First-principles data

We ran r2SCAN on BeCrO4 (beryllium chromate) (P3121) and found that its density ρ is 2.72 g/cm³, its energy above the lowest-energy combination of other phases is -13 meV/atom and its E_coh is 5.23 eV/atom.
When Li5Bi6 (Immm) is calculated with r²SCAN+rVV10, the density ρ is 7.83 g/cm³, the energy above the lowest-energy combination of other phases is 37 meV/atom, the E_coh is 2.47 eV/atom and the electronic density of states at the Fermi level N(EF) is 0.37 per eV per atom.
When KLiBi2O4 (C2) is calculated with rev-vdW-DF2, the density ρ is 6.25 g/cm³ and the energy above the lowest-energy combination of other phases is 76 meV/atom.
We ran vdW-DF-cx on K3OBr (C2/m) and found that its density ρ is 2.40 g/cm³ and its energy above the lowest-energy combination of other phases is 43 meV/atom.
We ran r2SCAN on Be4IBrF6 (Cm) and found that its density ρ is 2.71 g/cm³ and its E_coh is 4.76 eV/atom.
We ran r²SCAN+rVV10 on Ba2ZnO2Br2 (C2/m) and found that its density ρ is 5.17 g/cm³, its energy above the lowest-energy combination of other phases is 11 meV/atom and its E_coh is 4.54 eV/atom.
When Rb2Sr2W3O12 (R-3m) is calculated with r2SCAN, the density ρ is 6.69 g/cm³, the energy above the lowest-energy combination of other phases is 57 meV/atom and the E_coh is 5.96 eV/atom.
We ran r²SCAN+rVV10 on ordered Ta0.5Nb0.5S3 (P-1) and found that its density ρ is 5.06 g/cm³, its energy above the lowest-energy combination of other phases is 45 meV/atom and its E_coh is 5.12 eV/atom.
We ran PBEsol on NiAs-type CuSn and found that its density ρ is 8.28 g/cm³ and its electronic density of states at the Fermi level N(EF) is 0.32 per eV per atom.
We ran r²SCAN+rVV10 on SCl4 (sulfur tetrachloride) (P2/c) and found that its density ρ is 2.29 g/cm³, its energy above the lowest-energy combination of other phases is 32 meV/atom and its E_coh is 1.98 eV/atom.
We ran r2SCAN on CsCu2Si (R-3m) and found that its density ρ is 4.92 g/cm³, its energy above the lowest-energy combination of other phases is 37 meV/atom, its E_coh is 3.34 eV/atom and its electronic density of states at the Fermi level N(EF) is 0.39 per eV per atom.
We ran r2SCAN on Li2PtH3 (Immm) and found that its density ρ is 6.40 g/cm³, its energy above the lowest-energy combination of other phases is 21 meV/atom, its E_coh is 3.12 eV/atom and its electronic density of states at the Fermi level N(EF) is 0.08 per eV per atom.
When KTeSe (P41212) is calculated with r²SCAN+rVV10, the density ρ is 3.53 g/cm³ and the E_coh is 2.73 eV/atom.
We ran r2SCAN on V2GeC MAX phase and found that its density ρ is 6.60 g/cm³, its energy above the lowest-energy combination of other phases is -20 meV/atom, its E_coh is 5.75 eV/atom and its electronic density of states at the Fermi level N(EF) is 0.62 per eV per atom. Experimentally, it has a density of 6.5 g/cm³.
We ran r2SCAN on Ac2OsTe (Fm-3m) and found that its density ρ is 10.83 g/cm³, its energy above the lowest-energy combination of other phases is 623 meV/atom, its E_coh is 4.65 eV/atom and its electronic density of states at the Fermi level N(EF) is 0.30 per eV per atom.
We ran r²SCAN+rVV10 on LiBiTe2 (R-3m) and found that its density ρ is 6.67 g/cm³, its energy above the lowest-energy combination of other phases is 4 meV/atom and its E_coh is 2.88 eV/atom.
When Y2ThIrBr3 (P21/m) is calculated with PBEsol, the density ρ is 6.62 g/cm³ and the electronic density of states at the Fermi level N(EF) is 0.51 per eV per atom.
When La3Pd2Al7 (R-3m) is calculated with PBEsol, the density ρ is 5.67 g/cm³ and the electronic density of states at the Fermi level N(EF) is 0.48 per eV per atom.
We ran r²SCAN+rVV10 on Rb2TeI2Cl4 (I4/m) and found that its density ρ is 3.72 g/cm³, its energy above the lowest-energy combination of other phases is 16 meV/atom and its E_coh is 2.69 eV/atom.
When Na3TiPt2 (P4/mmm) is calculated with r2SCAN, the density ρ is 6.25 g/cm³, the energy above the lowest-energy combination of other phases is 40 meV/atom, the E_coh is 3.66 eV/atom and the electronic density of states at the Fermi level N(EF) is 0.49 per eV per atom.
When RhSn (Pnma) is calculated with r2SCAN, the density ρ is 9.82 g/cm³, the E_coh is 4.84 eV/atom and the electronic density of states at the Fermi level N(EF) is 0.391 per eV per atom.
When SnO2 (tin dioxide) (C2/m) (spin-restricted) is calculated with r²SCAN+rVV10, the density ρ is 5.99 g/cm³ and the E_coh is 4.82 eV/atom. As measured, SnO2 (P42/mnm) has a cohesive energy of 1381.1 kJ/mol (enthalpy of atomisation at 298.15 K). As measured, SnO2 (phase not stated) has a density of 6950 kg/m³ (tetragonal).
We ran optB86b-vdW on GeSe (germanium selenide) (Pmmn) and found that its density ρ is 5.59 g/cm³ and its energy above the lowest-energy combination of other phases is 10 meV/atom. As measured, GeSe (Pnma) has a density of 5.6 g/cm³.
We ran r2SCAN on La3Al2Si2 (Immm) and found that its density ρ is 4.84 g/cm³, its energy above the lowest-energy combination of other phases is -14 meV/atom, its E_coh is 4.76 eV/atom and its electronic density of states at the Fermi level N(EF) is 0.42 per eV per atom.
We ran r2SCAN on KLiS (P4/nmm) and found that its density ρ is 2.01 g/cm³, its energy above the lowest-energy combination of other phases is -41 meV/atom and its E_coh is 3.22 eV/atom.
We ran r²SCAN+rVV10 on NaI (sodium iodide) (R-3m) and found that its density ρ is 3.80 g/cm³, its energy above the lowest-energy combination of other phases is 9 meV/atom and its E_coh is 2.76 eV/atom. In the lab, NaI (Fm-3m) shows a density of 3.67 g/cm³ (undoped). In the lab, NaI (NaCl structure, Fm-3m) shows a cohesive energy of 2.5 eV per atom.
We ran r2SCAN on YB2C2 (Pbcn) and found that its density ρ is 4.04 g/cm³, its energy above the lowest-energy combination of other phases is 125 meV/atom, its E_coh is 6.76 eV/atom and its electronic density of states at the Fermi level N(EF) is 0.25 per eV per atom.
When AlHSe (P3m1) is calculated with LDA, the density ρ is 3.00 g/cm³.
When Cs2Se2 (Immm) is calculated with PBEsol, the density ρ is 3.80 g/cm³.
When Li2MgPb (Fm-3m) is calculated with r2SCAN, the density ρ is 5.27 g/cm³, the energy above the lowest-energy combination of other phases is 33 meV/atom, the E_coh is 2.23 eV/atom and the electronic density of states at the Fermi level N(EF) is 0.22 per eV per atom.
When Sr3Hg3Pb2Bi (P3m1) is calculated with r2SCAN, the density ρ is 8.64 g/cm³, the E_coh is 2.22 eV/atom and the electronic density of states at the Fermi level N(EF) is 0.48 per eV per atom.
We ran r2SCAN on SrSiN2 (R-3m) and found that its density ρ is 5.30 g/cm³, its energy above the lowest-energy combination of other phases is 792 meV/atom and its E_coh is 4.61 eV/atom.